ωB97X-D3(BJ) run on the reactant complex of the gas-phase protolysis Nb(N(CH3)2)5 + CH3CH(CH3)OH → Nb(CH3CH(CH3)O)(N(CH3)2)4 + HN(CH3)2, singlet finished: r(Nb–N) of the scissile bond = 2.06 Å, Mayer bond order of the reaction's scissile Nb–N bond = 0.80, r(H–O) of the scissile bond = 0.96 Å, Mayer bond order of the reaction's scissile H–O bond = 0.93, Nb-O bond distance (bond that forms during the reaction) = 2.50 Å, Mayer bond index of the Nb-O bond that the reaction creates = 0.21
r²SCAN run on a-InZnO (In:Zn = 1:2), Zn atom (bonded to 4 O; 2.76 Å from the defect) at an O vacancy holding one H (charge +1; as H on metal; the missing O was bonded to 1 In and 3 Zn; nearest metals Zn at 1.9 Å, Zn at 1.9 Å, In at 2.4 Å, Zn at 2.8 Å and In at 3.0 Å) (remark: not checked against measurements; a learned potential made the glass; includes a lasting rearrangement of the glass; without the cell's charged background, about 0.2 eV higher per unit of positive charge; with the core hole its sign may differ) finished: initial-state contribution to the Zn 1s binding energy shift from the average over Zn atoms in the defect-free film = -0.17 eV, initial-state ΔBE(Zn 1s) vs. the same atom without the defect = -0.06 eV
HSE06 run on an O vacancy with added NH near the interface of orthorhombic Hf0.5Zr0.5O2(100) on amorphous SiO2, 0.3 Å into the orthorhombic Hf0.5Zr0.5O2 from interface 1 (remark: one site in one model; this method missed its lab check) finished: Fermi contact coupling of 17O at the atom carrying the most spin, charge state +1 = -68.9 MHz
one-shot HSE06 on r²SCAN+rVV10 orbitals and geometries run on a free-standing (-101) film of 8 cation layers cut from monoclinic (P21/c) HfO2, with 4 H2O taken up on each face per 35 Å² cell (remark: the same calculation in r2SCAN+rVV10 missed its lab check) finished: specific surface energy (mean of both faces, relative to the crystal and free H2O at 0 K) = -0.46 J m-2
PBEsol ΔSCF on r²SCAN+rVV10 geometries run on bare (110) surface of rutile SnO2, C atom (in C3H9Si; bonded to 3 H and Si; C-Si 1.88 Å) of reacted SiMe3Cl (split into C3H9Si (on O) and Cl (on Sn)), θ = 0.78 nm⁻² (remark: its lab check passed, but had no case like this; other products may be lower) finished: BE(C 1s) relative to E_vac of the surface prior to adsorption (single-line experimental calibration) = 289.98 eV
r²SCAN + T-matrix and Boltzmann transport run on GaSb, Hf_Ga, q = +1, defect density 1×10²⁰ cm⁻³, without phonon-carrier scattering (remark: this method missed its lab check on dopants that give free carriers; the defect's scattering is probably a little low) finished: lattice contribution to the thermal conductivity at 200 K = 19.8 W m-1 K-1, lattice contribution to the thermal conductivity at 400 K = 11.9 W m-1 K-1, lattice contribution to the thermal conductivity at 600 K = 8.56 W m-1 K-1
r²SCAN+rVV10 run on a shorted capacitor of tetragonal (P4mm) PbZr0.5Ti0.5O3 (001) between Rh-ended RhAl(001) electrodes, 17 cation planes thick, ending in PbO, ordered alloy, CsCl-type RhAl strained to fit the film, abrupt single-domain model, planes counted from the interface that the polarization points away from (remark: not checked against measurements; the electrode is strained by up to 5.2%) finished: polar cation–anion off-centring along the film normal in cation layer 1 = 0.54 Å, polar cation–anion off-centring along the film normal in cation layer 2 = 0.31 Å, polar cation–anion off-centring along the film normal in cation layer 3 = 0.47 Å, polar cation–anion off-centring along the film normal in cation layer 4 = 0.35 Å, polar cation–anion off-centring along the film normal in cation layer 5 = 0.47 Å, polar cation–anion off-centring along the film normal in cation layer 6 = 0.35 Å
PBEsol (partly with r²SCAN force constants) + T-matrix and Boltzmann transport run on β-Ga2O3 (C2/m), interstitial Al, charge +3, no free-carrier scattering, 1e20 defects/cm³ (remark: the same calculation in r2SCAN missed its lab check on dopants that give free carriers; the defect's scattering is probably a little low; the longest shear waves are probably too slow) finished: average rate of phonon scattering by defects at 1 THz = 1.7 ns⁻¹
ωB97X-D3(BJ) run on entrance-channel complex of the gas-phase WH2Br3 + SiH4 → WH3Br2 + SiH3Br exchange reaction, multiplicity: doublet finished: Si-Br bond distance (bond that forms during the reaction) = 3.27 Å, Mayer bond index of the Si-Br bond that the reaction creates = 0.07
ωB97M-V/C-PCM//B3LYP-D4 with no outer waters run on the aqueous equilibrium [Ba(H2O)9]²⁺ + C6H5O7³⁻ ⇌ [Ba(C6H5O7)(H2O)5]⁻ + 4 H2O, ligand, in any protonation state: citrate (remark: the same calculation in ωB97M-V/SMD missed its lab check) finished: log10 of the association constant at 25 °C = 17.2
r²SCAN run on GaAs, Ag_Ga, M_tot = 2 μ_B at q = 0, M_tot = 1 μ_B at q = -1 (remark: such values missed their lab check) finished: ΔE_rel at q = 0, initial geometry q = -1 = 0.06 eV, Huang–Rhys factor S for relaxation in charge state 0 from the geometry of charge state -1 = 4.5, effective phonon energy ħΩ in charge state 0, along the 0/-1 configuration coordinate = 12 meV, ΔE_rel at q = -1, initial geometry q = 0 = 0.07 eV, Huang–Rhys factor S for relaxation in charge state -1 from the geometry of charge state 0 = 4.8, effective phonon energy ħΩ in charge state -1, along the 0/-1 configuration coordinate = 13 meV
BEEF-vdW on rescaled rev-vdW-DF2 geometries run on single Hf-for-Si substitution 5.0 Å under the mixed Si–Ti termination of TiSi(210), b < c < a setting (remark: the same calculation in rev-vdW-DF2 missed its lab check on pure metals) finished: substitution energy of Hf for Si relative to bulk Hf and bulk Si = 3.50 eV
r²SCAN+rVV10 run on bare (0001)-oriented Ru, band of the antisymmetric N-C stretch of CH3 bonded to N (the highest in wavenumber of 3 such; one mode per cell) at the reacting site after the step Ti(NMe2)4 → Ti(NMe2)3* + NMe2*, 1.0 nm² per periodic cell (remark: not checked against measurements; the product may have lower forms) finished: IIR per cell (E ⊥ surface) = 1.4 km/mol
HSE06-D3(BJ)//r²SCAN+rVV10 run on clean a-Al2O3 surface, etch step *AlBr2 + HBr(g) → *AlBr2-Br + H (on 1 Br) (HBr splitting its H-Br bond; once the site has reacted with 2 HBr), before the step the site Al has bonds of 1.70, 1.78 and 1.83 (to O) and 2.29 Å (to Br), 1.11 nm² slab cell (remark: one patch of a glass that a learned potential made; the product is barely a minimum; the reference surface relaxed to a lower form; the site starts with other ligands than the equation's) finished: calculated E_gap (thin slab, incl. surface states, products adsorbed) = 4.26 eV
DD-PBE0 on HSE06 geometries run on 4H-SiC (P63mc), Be_Si, 4H polytype, charge 0, spin 1, on the hexagonal site of Si, about Cs symmetry, nucleus: Si with 4 C at 1.87 to 1.90 Å, 1.87 Å from the atom with the most spin, mean of 2 alike, the lower in isotropic coupling's size of 2 such finished: integrated spin magnetization in the atom's Voronoi volume = 0.008 electrons
r²SCAN + harmonic transition-state theory run on undercoordinated In with one dangling bond, two bonds to P and one to O near the interface of Al2O3-capped, In-terminated InP(001), 0.4 Å into the InP from interface 2, the lower cation-terminated (001) face of InP against Al2O3, total charge 0, reaction: In-H + H2O → In-OH + H2 (remark: one path at one site in one model; an end point may not be fully relaxed; only H's modes are counted; no tunnelling; not checked against measurements) finished: factor by which the reverse reaction is faster with hydrogen than with deuterium at 125 °C = 1.8, factor by which the reverse reaction is faster with hydrogen than with deuterium at 400 °C = 1.9
optB86b-vdW run on bilayer of ZrSSe (S-Zr-Se from the bottom) on ZrSSe (Se-Zr-S from the bottom) sliding from AcB CaB to AcB AbC stacking, stacking sequence read from the bottom up, capital letters denote anions (remark: not checked against measurements) finished: unit-cell parameter frozen at the single-layer value = 3.708 Å, change in the electrostatic potential step (top vacuum minus bottom vacuum) = 38.9 mV, switchable 2D polarization (half the absolute change in out-of-plane dipole moment per unit area) = 0.172 pC/m, 2D elastic coefficient C11 for an individual layer = 72.4 N/m, 2D elastic coefficient C12 for an individual layer = 14.6 N/m
r²SCAN run on amorphous 2:3:1 indium-gallium-zinc oxide, O atom (bonded to 1 Ga and 3 Zn; 3.07 Å from the defect) at interstitial H (charge -1; as H on metal; nearest metals Zn at 1.7 Å, Zn at 2.0 Å, In at 2.4 Å, In at 2.8 Å and Ga at 3.6 Å) (remark: not checked against measurements; a learned potential made the glass; usually not the lowest form at this charge; includes a lasting rearrangement of the glass; without the cell's charged background, about 0.2 eV higher per unit of positive charge; with the core hole its sign may differ) finished: initial-state contribution to the O 1s binding energy shift from the average over O atoms in the defect-free film = 0.47 eV, initial-state ΔBE(O 1s) vs. the same atom without the defect = 0.04 eV
ωB97M-V//r²SCAN+rVV10 run on otherwise clean InP(111)A-(2×2), reaction H2(g) + CH3* → H* + CH4(g) (exchange with a surface group; the molecule's H atom bonds to the surface group's C atom, and the rest of the molecule stays on the surface) at a surface In atom, neighbouring P capped by H, 1.80 nm² simulation cell (remark: not checked against measurements) finished: adsorption energy prior to reaction, negative for binding = -0.09 eV, E_rxn (separated products vs. separated reactants) = -0.44 eV, product-complex energy relative to the separated reactants (products adsorbed, not yet desorbed) = -0.64 eV, E_des of the gaseous product = 0.20 eV
r²SCAN run on cubic RuAl (Pm-3m), Cu-Cu pair (Cu on Ru's site), CsCl prototype, 108 atoms in the defect-free supercell (remark: not checked against measurements) finished: Eb of the most stable configuration found (Eb > 0 for attraction) = -0.011 eV
RPBE run on Rh adatom (single) on Rh(111), top layer Rh_3Mn in composition (remark: not checked against measurements; the program warned about an electronic state; the added element's arrangement is assumed) finished: minimum activation energy for surface diffusion by hopping = 0.167 eV
r²SCAN with a full core hole run on a-GaZnO (Ga:Zn = 1:1), O atom (neighbours Ga at 1.90 Å (which has 4 O), Zn at 2.01 Å (4 O), Zn at 2.06 Å (4 O), Zn at 2.12 Å (4 O)), quenched structure 8, no defects, broadening of 1 eV, energy axis shifted so the ZnO peak matches experiment (remark: such values missed their lab check; a learned potential made the glass) finished: O K-edge onset energy (σ = 0.25 Mb) = 532.70 eV, centre of gravity of the oxygen K-edge X-ray absorption spectrum over 528–548 eV = 538.47 eV, O K-edge NEXAFS peak position (1st of 2) = 534.8 eV, position of the 2nd of 2 oxygen K-edge absorption peaks = 538.3 eV
transition-state theory on HSE06-D3(BJ)//r²SCAN+rVV10 with a ωB97M-V cluster correction run on Ge(100)-(2×1), with one H on each dimer atom, etch step (*Ge)2(*GeH)Ge(OCH3) + HCl(g) → (*Ge)2GeCl(OCH3) + *GeH2 (HCl breaking the Ge-Ge dimer bond), 1.28 nm² cell (remark: r2SCAN+rVV10 missed its lab check on barriers; a proton is already shared or passed in the adsorbed state) finished: log₁₀ of the surface reaction rate constant k (s⁻¹) from the adsorbed state at 25 °C = -15.2, log₁₀ of the surface reaction rate constant k (s⁻¹) from the adsorbed state at 250 °C = -2.9, log₁₀ of the surface reaction rate constant k (s⁻¹) from the adsorbed state at 600 °C = 3.7
r²SCAN ΔSCF run on h-BN (P63/mmc), N on B's site next to O on N's site, at the measured lattice, charge +1, atom: O with 2 B at 1.38 Å, part of the defect (remark: such values missed their lab check) finished: O 1s core-level binding energy shift relative to substitutional O on the N site in charge state +1 = -3.21 eV, initial-state contribution to the O 1s core-level shift relative to substitutional O on the N site in charge state +1 = -3.17 eV, final-state contribution to the O 1s core-level shift relative to O on the N site in charge state +1 = -0.04 eV